Relaxed structures from a DFT study of N on Si's site near the interface of SiO2 on the polar faces of 4H-SiC

They can include metastable forms and reference structures, such as a clean host or a free molecule. Learned potentials proposed many of the starting structures, and made any amorphous part.

A periodic cell (C182H16NO126Si239, charge -2, net moment 1 μB), relaxed in HSE06:
564
Lattice="10.6704 11.089 0 -11.524 11.089 0 -0.8096 0.6209 25.9901" pbc="T T T"
C 4.066 4.653 0.548
C 3.612 15.74 0.505
C 2.716 18.73 0.632
C -4.95 6.889 0.724
C 3.227 7.632 0.687
C -2.817 9.054 0.722
C 8.296 9.201 0.707
C -6.594 12.725 0.679
C 4.504 12.739 0.681
C 0.504 16.38 0.672
C 1.896 2.411 0.788
C -1.082 3.094 0.81
C -4.08 3.932 0.806
C 0.985 5.329 0.76
C -1.909 6.097 0.826
C 0.203 8.314 0.828
C -5.798 9.831 0.798
C 5.324 9.837 0.819
C -8.789 10.574 0.775
C 2.322 10.577 0.789
C -0.679 11.242 0.799
C 10.439 11.263 0.788
C -3.566 12.157 0.754
C 7.519 12.206 0.767
C 1.441 13.484 0.793
C -4.528 14.961 0.849
C -0.292 19.458 0.793
C 6.353 6.836 0.919
C -1.556 14.21 0.854
Si -0.947 17.696 0.991
Si 2.77 5.87 1.21
Si 3.185 14.001 1.245
Si 2.264 16.958 1.169
N -2.708 17.176 1.212
Si -6.247 8.101 1.341
Si -4.068 10.346 1.285
Si 7.073 10.348 1.274
Si -7.893 14.003 1.26
Si 5.285 16.244 1.306
Si 1.412 19.914 1.349
Si 0.609 3.602 1.407
Si -2.367 4.346 1.405
Si -3.248 7.343 1.362
Si 4.973 8.092 1.394
Si 1.927 8.831 1.372
Si -1.107 9.528 1.393
Si -7.081 11.047 1.38
Si 4.048 11.051 1.386
Si -10.07 11.776 1.394
Si 1.033 11.77 1.409
Si -4.941 13.259 1.397
Si 6.162 13.302 1.379
Si 0.155 14.705 1.402
Si -5.783 16.212 1.382
Si -1.603 20.634 1.377
Si -0.22 6.609 1.459
Si -1.908 12.499 1.529
Si 9.202 12.482 1.508
Si -2.872 15.468 1.484
C -3.819 17.904 1.707
C 2.303 16.94 3.12
C 2.745 5.851 3.158
C -3.23 7.33 3.245
C -6.238 8.08 3.225
C -4.074 10.316 3.206
C 7.021 10.334 3.212
C -7.915 13.985 3.19
C 3.181 13.999 3.176
C 5.282 16.217 3.208
C -0.696 17.654 3.157
C -3.717 18.361 3.166
C 1.455 19.898 3.233
C 0.613 3.621 3.286
C -2.371 4.374 3.279
C -0.226 6.585 3.311
C 4.869 8.083 3.263
C 1.903 8.816 3.259
C -1.101 9.529 3.275
C -7.079 11.033 3.26
C 4.027 11.048 3.265
C -10.066 11.765 3.277
C 1.033 11.766 3.286
C 9.165 12.494 3.348
C -4.949 13.226 3.28
C 6.155 13.26 3.262
C 0.174 14.707 3.279
C -2.83 15.405 3.342
C -5.83 16.178 3.267
C -1.546 20.626 3.267
C -1.936 12.477 3.362
Si 2.336 4.131 3.839
Si -4.523 8.577 3.838
Si 6.599 8.575 3.812
Si 1.892 15.228 3.817
Si 3.99 17.44 3.82
Si 0.988 18.151 3.781
Si -1.968 18.866 3.788
Si 0.199 1.901 3.927
Si -0.66 4.854 3.902
Si -3.675 5.605 3.858
Si 4.442 6.346 3.854
Si 1.494 7.082 3.868
Si -1.524 7.814 3.897
Si -7.522 9.303 3.865
Si 3.606 9.319 3.883
Si 0.614 10.036 3.894
Si -2.38 10.754 3.91
Si 8.712 10.754 3.897
Si -5.373 11.51 3.879
Si 5.742 11.526 3.87
Si -8.357 12.266 3.868
Si 2.751 12.279 3.866
Si -0.23 12.999 3.931
Si -3.245 13.708 3.934
Si 7.863 13.732 3.896
Si -6.234 14.464 3.881
Si 4.867 14.49 3.85
Si -1.106 15.971 3.856
Si -4.115 16.666 3.889
Si 0.162 21.113 3.87
C -4.521 8.567 5.741
C 6.59 8.563 5.729
C 1.903 15.219 5.734
C 4.009 17.438 5.729
C 1.038 18.161 5.715
C -1.968 18.89 5.723
C 0.191 1.903 5.805
C 2.336 4.128 5.752
C -0.663 4.856 5.782
C -3.668 5.602 5.753
C 4.443 6.346 5.756
C 1.486 7.079 5.764
C -1.522 7.811 5.781
C -7.508 9.303 5.763
C 3.6 9.311 5.778
C 0.613 10.033 5.789
C -2.384 10.751 5.793
C 8.713 10.764 5.784
C -5.369 11.498 5.772
C 5.732 11.513 5.766
C -8.353 12.261 5.773
C 2.748 12.269 5.771
C -0.239 12.989 5.808
C -3.244 13.705 5.809
C 7.86 13.73 5.78
C -6.226 14.46 5.778
C 4.873 14.478 5.753
C -1.098 15.942 5.761
C -4.1 16.675 5.782
C 0.179 21.12 5.772
Si -0.668 17.672 6.336
Si 0.632 3.631 6.384
Si -2.38 4.366 6.373
Si 2.756 5.847 6.394
Si -0.223 6.583 6.375
Si -3.244 7.332 6.362
Si -6.23 8.069 6.365
Si 4.886 8.072 6.369
Si 1.903 8.804 6.397
Si -1.094 9.534 6.405
Si -4.093 10.275 6.401
Si 7.009 10.277 6.386
Si -7.077 11.021 6.393
Si 4.03 11.034 6.394
Si -10.057 11.752 6.4
Si 1.046 11.764 6.406
Si -1.955 12.481 6.397
Si 9.142 12.486 6.383
Si -4.952 13.217 6.397
Si 6.148 13.232 6.376
Si -7.924 13.977 6.4
Si 3.172 13.991 6.384
Si 0.196 14.729 6.369
Si -2.805 15.447 6.373
Si -5.806 16.197 6.377
Si 5.286 16.208 6.357
Si 2.309 16.943 6.361
Si -3.666 18.413 6.351
Si 1.457 19.879 6.367
Si -1.533 20.61 6.369
C -3.243 7.336 8.241
C 5.29 16.207 8.243
C -0.652 17.675 8.23
C -3.669 18.423 8.236
C 0.637 3.631 8.265
C -2.374 4.362 8.255
C 2.751 5.844 8.292
C -0.218 6.585 8.254
C -6.22 8.067 8.265
C 4.882 8.068 8.27
C 1.902 8.8 8.289
C -1.091 9.536 8.291
C -4.09 10.28 8.295
C 7.006 10.282 8.286
C -7.073 11.02 8.293
C 4.028 11.026 8.294
C -10.055 11.759 8.294
C 1.046 11.762 8.3
C -1.953 12.477 8.27
C 9.142 12.483 8.259
C -4.954 13.211 8.278
C 6.146 13.221 8.262
C -7.922 13.973 8.299
C 3.178 13.98 8.287
C 0.209 14.72 8.256
C -2.799 15.444 8.259
C -5.809 16.199 8.26
C 2.32 16.936 8.27
C 1.469 19.885 8.27
C -1.523 20.621 8.269
Si -1.064 3.107 8.847
Si -1.941 6.119 8.824
Si -1.489 14.196 8.848
Si -4.539 14.946 8.838
Si 6.556 14.951 8.831
Si -2.368 17.205 8.815
Si 1.046 5.348 8.914
Si -4.942 6.835 8.884
Si -7.92 7.568 8.904
Si 3.186 7.569 8.917
Si 0.194 8.303 8.904
Si -2.807 9.048 8.905
Si -5.797 9.784 8.92
Si 5.304 9.787 8.919
Si -8.777 10.519 8.908
Si 2.327 10.527 8.917
Si -0.669 11.267 8.912
Si -3.656 12.006 8.921
Si 7.44 12.008 8.909
Si -6.652 12.739 8.946
Si 4.448 12.746 8.936
Si -9.625 13.488 8.926
Si 1.475 13.496 8.92
Si -7.499 15.697 8.924
Si 3.595 15.704 8.907
Si 0.613 16.441 8.895
Si -5.364 17.922 8.886
Si -0.24 19.389 8.885
Si -3.234 20.134 8.892
Si -1.101 22.351 8.896
C -1.049 3.094 10.709
C -1.939 6.123 10.674
C -1.474 14.18 10.711
C -4.546 14.935 10.69
C 6.552 14.939 10.683
C -2.365 17.209 10.667
C 1.047 5.343 10.824
C -4.936 6.832 10.782
C -7.909 7.569 10.815
C 3.19 7.568 10.825
C 0.191 8.295 10.796
C -2.806 9.045 10.8
C -5.792 9.785 10.826
C 5.306 9.786 10.825
C -8.775 10.523 10.801
C 2.325 10.526 10.807
C -11.771 11.272 10.793
C -0.671 11.273 10.804
C -3.65 12.01 10.832
C 7.446 12.013 10.821
C -9.623 13.498 10.833
C 1.477 13.5 10.828
C -7.492 15.697 10.831
C 3.606 15.701 10.817
C 0.619 16.433 10.811
C -5.362 17.92 10.785
C -0.238 19.384 10.782
C -3.232 20.134 10.79
C -6.651 12.738 10.875
C 4.449 12.742 10.867
Si -2.37 4.355 11.086
Si -2.795 15.443 11.085
Si -1.515 1.424 11.445
Si -5.332 5.094 11.379
Si -0.262 6.561 11.396
Si -3.22 7.3 11.384
Si -9.206 8.798 11.41
Si 1.895 8.8 11.417
Si -1.088 9.542 11.395
Si -4.082 10.279 11.44
Si 7.018 10.279 11.429
Si -10.059 11.762 11.401
Si 1.042 11.766 11.405
Si 6.175 13.255 11.442
Si 0.173 14.713 11.449
Si -5.757 16.182 11.385
Si 2.332 16.934 11.441
Si -0.689 17.651 11.385
Si -3.644 18.388 11.378
Si -1.515 20.63 11.384
Si 0.598 3.621 11.456
Si 2.76 5.844 11.454
Si -6.202 8.061 11.457
Si 4.899 8.061 11.459
Si -7.082 10.997 11.477
Si 4.02 11 11.477
Si -1.94 12.514 11.454
Si -4.924 13.253 11.451
Si -7.93 13.99 11.501
Si 3.17 13.993 11.492
C -2.36 4.337 12.81
C -2.787 15.425 12.809
C -5.282 5.08 13.259
C -0.288 6.53 13.297
C -3.199 7.267 13.281
C -9.221 8.794 13.288
C 1.877 8.796 13.293
C -1.084 9.556 13.266
C -4.08 10.278 13.329
C 7.022 10.277 13.317
C -10.051 11.765 13.26
C 1.048 11.767 13.263
C -5.708 16.17 13.266
C 2.356 16.948 13.348
C -0.713 17.619 13.288
C -3.624 18.356 13.274
C -1.508 20.645 13.256
C -1.517 1.45 13.425
C 0.561 3.625 13.411
C 2.781 5.859 13.361
C -6.18 8.055 13.399
C 4.918 8.055 13.402
C -7.08 10.978 13.402
C 4.021 10.981 13.404
C -1.943 12.54 13.433
C -4.906 13.265 13.384
C 6.193 13.267 13.374
C 0.135 14.715 13.405
C -7.945 14.011 13.463
C 3.154 14.011 13.457
Si -0.908 4.791 13.841
Si -3.463 5.434 13.784
Si -1.505 7.812 13.843
Si -1.332 15.882 13.835
Si -3.887 16.525 13.783
Si -1.929 18.901 13.833
Si -2.744 2.879 13.865
Si -6.544 6.298 13.909
Si 4.554 6.298 13.917
Si 1.418 7.072 13.893
Si 6.665 8.525 13.95
Si -10.481 10.044 13.876
Si 0.616 10.045 13.879
Si -2.371 10.772 13.931
Si 8.729 10.772 13.919
Si -3.17 13.97 13.87
Si 0.992 18.158 13.885
Si 0.222 1.871 13.987
Si 2.243 4.196 14.043
Si -4.436 8.524 13.957
Si -7.543 9.213 14.027
Si 3.556 9.216 14.029
Si -5.357 11.516 13.964
Si 5.75 11.517 13.954
Si -8.366 12.235 13.954
Si 2.734 12.237 13.957
Si -0.203 12.963 13.988
Si -6.178 14.504 13.957
Si 4.921 14.504 13.951
Si 1.82 15.286 14.029
C -2.383 4.404 15.127
C -2.805 15.497 15.126
H 1.256 7.144 15.341
H 0.835 18.227 15.333
O -6.298 6.166 15.538
O 4.796 6.163 15.546
O -1.561 7.936 15.474
O -10.426 10.211 15.522
O 0.668 10.212 15.523
O -1.983 19.028 15.464
O 0.428 1.653 15.647
O -4.107 8.554 15.589
O 6.995 8.557 15.58
O -7.763 8.937 15.648
O 3.329 8.941 15.648
O -2.365 10.503 15.562
O 8.737 10.507 15.55
O -5.457 11.523 15.582
O 5.681 11.523 15.571
O -8.572 12.115 15.584
O 2.525 12.115 15.587
O 0.002 12.746 15.649
O -6.012 14.719 15.588
O 5.091 14.722 15.581
O 1.574 15.577 15.645
O 1.992 4.483 15.662
Si -2.612 8.993 16.127
Si -3.034 20.086 16.114
H -2.402 4.442 16.212
Si -9.993 11.629 16.21
Si 1.102 11.63 16.211
H -2.821 15.538 16.21
Si -6.335 16.006 16.513
Si 4.768 16.009 16.505
H -0.684 1.769 17.084
Si 2.405 5.137 17.095
O 2.447 6.751 17.082
Si -8.009 8.246 17.109
Si 3.083 8.246 17.107
Si -5.306 11.829 17.145
Si 5.832 11.824 17.134
H -1.123 12.851 17.068
Si 1.981 16.228 17.078
O 2.019 17.843 17.082
O -4.073 12.847 17.334
O 7.061 12.846 17.337
O -7.639 15.665 17.4
O 3.462 15.672 17.39
O -4.816 5.282 17.639
O -5.246 16.368 17.643
O -2.345 8.928 17.694
O -6.639 12.55 17.731
O 4.493 12.541 17.701
O -2.769 20.025 17.68
O -6.553 8.18 17.795
O 4.54 8.185 17.787
O -9.859 11.493 17.809
O 1.22 11.482 17.81
O -5.035 10.401 17.869
O 6.088 10.391 17.854
O -1.502 12.622 17.926
O -1.045 1.556 17.954
O -8.997 9.102 18.061
O 2.086 9.093 18.059
O 1.521 4.601 18.337
O 1.089 15.665 18.3
Si -2.905 13.236 18.379
Si 8.211 13.235 18.405
O -2.367 3.771 18.528
O -2.805 14.86 18.473
Si 5.587 9.061 18.635
O -2.144 6.472 18.736
Si -5.518 9.065 18.651
O -2.565 17.561 18.691
Si -9.607 10.324 18.932
Si 1.486 10.318 18.933
Si -3.124 19.067 18.926
Si -2.696 7.983 18.953
O -4.736 19.148 19.035
O -4.308 8.079 19.064
Si -6.966 13.307 19.13
Si 4.145 13.289 19.096
Si -5.214 5.031 19.233
O 2.577 13.651 19.185
Si -5.626 16.122 19.24
O -8.523 13.702 19.271
O -6.031 14.571 19.396
O 5.056 14.568 19.377
Si -2.394 5.061 19.509
Si -2.805 16.147 19.459
Si 1.492 14.759 19.599
O -0.351 21.111 19.631
Si 1.904 3.723 19.662
H -6.261 5.931 19.704
O 0.083 10.016 19.661
H -6.668 17.021 19.723
O 7.789 12.532 19.796
O -3.311 12.554 19.788
O -6.239 9.552 19.995
O 4.868 9.551 19.978
O -3.88 5.213 20.131
O 2.525 10.666 20.142
O 0.138 14.059 20.138
O -4.277 16.298 20.115
O 0.549 3.024 20.197
O -8.577 10.67 20.155
O 4.557 12.244 20.24
O -2.459 19.676 20.246
O -2.021 8.589 20.273
O -6.548 12.252 20.266
O -1.695 15.906 20.592
O -1.311 4.841 20.678
Si -7.029 10.773 20.674
Si 4.074 10.77 20.657
Si -0.974 9.679 20.837
O 2.104 15.671 20.812
Si -1.404 20.757 20.81
O 2.472 4.657 20.883
Si -0.487 3.596 21.319
O -1.829 10.965 21.323
O 9.281 10.953 21.317
Si 8.277 12.23 21.306
Si -2.814 12.255 21.292
Si -0.882 14.671 21.254
O 0.854 17.792 21.649
O -1.514 2.439 21.743
O -1.919 13.539 21.733
O 1.105 6.694 21.777
O -0.587 20.045 22.009
O -0.18 9.013 22.082
Si 1.343 16.307 22.104
Si 1.71 5.246 22.199
O -6.553 10.707 22.218
O 4.516 10.7 22.202
O -4.148 12.045 22.207
O 6.937 12.017 22.205
O 0.082 15.297 22.406
O 0.459 4.221 22.498
Si -0.085 18.661 22.656
Si 0.283 7.647 22.798
O -1.307 17.654 22.989
Si 5.652 11.482 23.084
Si -5.453 11.559 23.073
O -1.051 6.828 23.259
O 2.61 5.505 23.516
O 2.196 16.524 23.451
O -6.285 12.69 23.836
O 4.829 12.601 23.889
O 1.282 7.918 24.047
O 0.801 18.953 23.982
O -2.233 4.502 24.131
O 6.185 10.525 24.228
O -2.685 15.681 24.208
O -1.355 2.068 24.341
O -6.011 6.029 24.333
O -7.14 8.24 24.299
O -4.406 8.28 24.322
O -8.758 10.124 24.34
O -4.92 10.68 24.302
O -11.093 11.335 24.344
O -7.364 14.815 24.286
O 3.792 14.785 24.277
O -2.782 21.504 24.319
O 2.405 10.125 24.383
O -2.38 10.446 24.374
O 0.009 11.317 24.372
O -8.864 12.683 24.387
O 2.235 12.682 24.393
O -1.771 13.208 24.382
Si -1.678 16.996 24.419
O -6.392 17.111 24.438
O -4.682 19.265 24.416
Si -1.469 5.905 24.515
O 4.087 8.228 24.487
Si 3.287 16.252 24.621
Si -7.794 16.294 24.669
Si -8.656 8.575 24.776
Si 2.545 8.579 24.839
Si -7.422 13.312 24.785
Si 3.696 13.283 24.79
Si -5.774 7.548 24.851
Si -3.767 9.712 24.863
Si 7.384 9.677 24.933
Si 1.518 11.341 24.938
Si -9.604 11.35 24.927
Si -1.46 11.705 24.929
Si 9.623 11.66 24.92
Si 5.494 7.511 25.011
Si -2.3 3.157 25.08
Si -2.736 14.312 25.114
O -0.064 5.697 25.335
O -0.335 16.518 25.266
O -2.167 18.217 25.292
O -2.512 6.797 25.385
O -4.079 13.288 25.375
O 7.009 13.295 25.369
H 1.001 3.036 25.685
H -4.855 4.52 25.703
H -0.627 8.888 25.723
H 4.495 10.446 25.716
H -6.644 10.464 25.696
H 0.547 14.115 25.69
H -5.293 15.587 25.747
H -1.092 20.185 25.693
